Mn on Zr's site in PbZrO3 (Pbam) (in the growth that favours it most, with chemical potentials relative to the elements of -4.33 eV for Mn and -9.04 eV for Zr) was studied in r2SCAN with HSE06 band edges (remark: not checked against measurements), where its defect formation energy of the +2 charge state for E_F at the valence band edge equals 0.69 eV, its defect formation energy of the +1 charge state for E_F at the valence band edge equals 0.60 eV, its defect formation energy of the 0 charge state for E_F at the valence band edge equals 0.79 eV, its defect formation energy of the -1 charge state for E_F at the valence band edge equals 2.61 eV, its defect formation energy of the -2 charge state for E_F at the valence band edge equals 4.93 eV and its defect formation energy of the -3 charge state for E_F at the valence band edge equals 9.00 eV.
Re on Si's site in ZrSiO4 (I41/amd) (in the growth that favours it most, with chemical potentials relative to the elements of -0.71 eV for Re and -5.08 eV for Si) was studied in r2SCAN with HSE06 band edges (remark: not checked against measurements), where its defect formation energy of the -3 charge state for E_F at the valence band edge equals 19.29 eV and its E_form (E_F at midgap) equals 2.83 eV.
Mn on the Al site (MnAl) in Al₇BN₈ (Cm) (ordered alloy, 4b site with 4 N nearest neighbors at an average distance of 1.90 Å, under the growth conditions most favorable for the defect, Δμ_Mn = -0.43 eV and Δμ_Al = -2.23 eV relative to the elemental phases) was studied in r2SCAN with HSE06 band edges (remark: the host itself is unstable; the chemical potentials are unsure; not checked against measurements), where its defect formation energy of the +2 charge state for E_F at the valence band edge equals -2.38 eV, its defect formation energy of the +1 charge state for E_F at the valence band edge equals -0.74 eV, its defect formation energy of the 0 charge state for E_F at the valence band edge equals 1.15 eV, its defect formation energy of the -1 charge state for E_F at the valence band edge equals 3.78 eV, its defect formation energy of the -2 charge state for E_F at the valence band edge equals 8.59 eV and its E_form (E_F at midgap) equals 1.15 eV.
An Ag interstitial defect (Agᵢ) in boron nitride (BN) (F-43m) (under the most favourable growth conditions for the dopant, Δμ_Ag = 0 eV relative to the elemental phase) was studied in r2SCAN with HSE06 band edges (remark: a lower state may be missing; not converged with the cell's size; the defect may not keep this charge in a larger cell; an unsure finite-size correction; not checked against measurements), where its defect formation energy of the +4 charge state for E_F at the valence band edge equals 16.40 eV.
Zr on the Al site (ZrAl) in ordered AlSb₀.₅As₀.₅ (P-4m2) (chemically ordered alloy, growth conditions giving the lowest formation energy, Δμ(Zr) = -1.66 eV, Δμ(Al) = -0.15 eV with respect to elemental Zr and Al) was studied in r2SCAN+rVV10 with HSE06 band edges + a polaron self-interaction correction (remark: not checked against measurements), where its defect formation energy of the 0 charge state for E_F at the valence band edge equals 2.45 eV.
Within r2SCAN+rVV10 with HSE06 band edges, Nb on Cd's site in wurtzite CdSe (P63mc) (in the growth that favours it most, with chemical potentials relative to the elements of -0.47 eV for Nb and 0 eV for Cd) (remark: not checked against measurements) is found to have a defect formation energy of the +2 charge state for E_F at the valence band edge of -0.20 eV, a defect formation energy of the +1 charge state for E_F at the valence band edge of 0.46 eV and an E_form (E_F at midgap) of 1.25 eV.
Within DFT-HSE06, a W interstitial defect (Wᵢ) in rhombohedral perovskite lanthanum aluminium oxide (chemical potentials referenced to the elemental phases) (remark: a lower state may be missing; an unsure finite-size correction; the guest may have taken a host atom's site; a hybrid suits this metal reservoir poorly; not checked against measurements) is found to have a defect formation energy of the +6 charge state for E_F at the valence band edge of -6.77 eV.
Within r2SCAN with HSE06 band edges, a B interstitial defect (Bᵢ) in ordered Mg₀.₅Zn₀.₅O (Pmc2₁) (alloy with ordered site occupancies, growth conditions best suited to forming the defect, μ_B − μ_B(elemental) = -2.01 eV) (remark: a lower state may be missing; the host itself is unstable; the chemical potentials are unsure; not checked against measurements) is found to have a defect formation energy of the +2 charge state for E_F at the valence band edge of -0.99 eV and a defect formation energy of the +1 charge state for E_F at the valence band edge of 1.37 eV.
Within r2SCAN+rVV10 with HSE06 band edges, Pb on the Mg site (PbMg) in ordered Mg₀.₇₅Cd₀.₂₅Te (P-43m) (chemically ordered alloy, growth conditions giving the lowest formation energy, Δμ(Pb) = 0 eV, Δμ(Mg) = -1.08 eV with respect to elemental Pb and Mg) (remark: not checked against measurements) is found to have a defect formation energy of the +2 charge state for E_F at the valence band edge of -0.24 eV, a defect formation energy of the +1 charge state for E_F at the valence band edge of 0.04 eV, a defect formation energy of the 0 charge state for E_F at the valence band edge of 0.92 eV and an E_form (E_F at midgap) of 0.92 eV.
Within r2SCAN with HSE06 band edges, W on Zr's site in HfZrO4 (P-1) (an ordered alloy, in the growth that favours it most, with chemical potentials relative to the elements of 0 eV for W and -4.94 eV for Zr) (remark: an unsure finite-size correction; not checked against measurements) is found to have a defect formation energy of the -4 charge state for E_F at the valence band edge of 21.24 eV.
Interstitial Si in ZrO2 (Pca21) (in the growth that favours it most, with chemical potentials relative to the elements of -0.07 eV for Si) was studied in r2SCAN with HSE06 band edges (remark: a lower state may be missing; not checked against measurements), where its defect formation energy of the -3 charge state for E_F at the valence band edge equals 20.59 eV.
Within r2SCAN with HSE06 band edges, Re on the B site (ReB) in zinc-blende boron monophosphide (dopant-favourable growth limit, (Δμ_Re, Δμ_B) = (-0.38, -0.49) eV with respect to the elements) (remark: the defect may not keep this charge in a larger cell; not checked against measurements) is found to have a defect formation energy of the +2 charge state for E_F at the valence band edge of 4.39 eV.
Ga on the Sb site (GaSb) in BiSbTe₃ (P2/m) (ordered alloy, chemical potentials referenced to the elemental phases) was studied in DFT-HSE06 (remark: an unsure finite-size correction; a lower state may be missing; not checked against measurements), where its defect formation energy of the -2 charge state for E_F at the valence band edge equals 0.71 eV.
Co on Li's site in ferroelectric LiTaO3 (R3c) (in the growth that favours it most, with chemical potentials relative to the elements of 0 eV for Co and -2.55 eV for Li) was studied in r2SCAN with HSE06 band edges (remark: not converged with the cell's size; a lower state may be missing; not checked against measurements), where its defect formation energy of the +6 charge state for E_F at the valence band edge equals -7.84 eV.
Sr on Ga's site in Ga7AlAs8 (F-43m) (an ordered alloy, on the 24g site with 4 As neighbours at a mean 2.46 Å, in the growth that favours it most, with chemical potentials relative to the elements of -2.57 eV for Sr and -0.8 eV for Ga) was studied in r2SCAN with HSE06 band edges (remark: not converged with the cell's size; the defect may not keep this charge in a larger cell; not checked against measurements), where its defect formation energy of the +1 charge state for E_F at the valence band edge equals 3.29 eV.
Re on the Y site (ReY) in rhombohedral yttrium oxide fluoride (R-3m) (dopant-favourable growth limit, (Δμ_Re, Δμ_Y) = (0, -6.21) eV with respect to the elements) was studied in r2SCAN with HSE06 band edges (remark: not checked against measurements), where its defect formation energy of the -3 charge state for E_F at the valence band edge equals 18.91 eV and its E_form (E_F at midgap) equals 2.63 eV.